With r²SCAN molecular dynamics, we obtain for one impact of a neutral 25 eV F atom on uncovered TiN(100) substrate (incident along the normal, aimed at a point 0.1 Å from the highest Ti atom, on a line that passes 0.10 Å from Ti 0.2 Å below the top and 0.10 Å from N 2.2 Å below the top, slab at 0 K, depths below the host's highest atom, negative above it) (remark: one trajectory, not a mean) a nearest-neighbor distance of the projectile at t = 0.5 fs of 3.09 angstrom, a nearest-neighbor distance of the projectile at t = 4.2 fs of 2.45 angstrom, a nearest-neighbor distance of the projectile at t = 7.9 fs of 1.81 angstrom, a nearest-neighbor distance of the projectile at t = 12.5 fs of 1.12 angstrom, a nearest-neighbor distance of the projectile at t = 13.3 fs of 1.10 angstrom and a nearest-neighbor distance of the projectile at t = 21.5 fs of 2.30 angstrom. With RPBE//rev-vdW-DF2, we obtain for I adatom on Al-terminated θ-CuAl2(001) with 21.9 Cu per nm² preadsorbed (1.46 nm² cell) (remark: the same calculation in rev-vdW-DF2 missed its lab check on clean surfaces; the surface itself rearranges; the layer rearranges into a lower form than its reference; the layer is metastable) an energy of adsorption (negative = exothermic) of -1.69 eV and a ΔΔE_ads vs. clean surface (positive = weaker binding) of 0.69 eV. With PBE0-D3(BJ)//ωB97X-D3(BJ), we obtain for the gas-phase protolysis TaBr5 + H2O2 → Ta(OOH)Br4 + HBr (remark: the same calculation in ωB97M-V missed its lab check on activation energies) an enthalpic barrier at 298 K from infinitely separated reactants along the singlet reaction path of 10.6 kJ/mol. Calculations on the reaction of the OH⁻ anion with InCl2(H2O)–NHIn(OH)2(H2O) (model compound for InN) that cleaves the In–N linkage in water (3 further explicit waters, etchant at 1 mol/L, hydrolysis) with B3LYP-D4/C-PCM (remark: this method missed its lab check; the metal has fewer neighbors than in many solids, so may react far more easily than its film; the metal may hold too few waters; ωB97M-V's barriers on metals are below measured ones; forms with a further bridge, which can be much lower, were left out) yield a free energy rise between the two structures that determine the ωB97M-V barrier (25 °C) of 57.0 kJ/mol.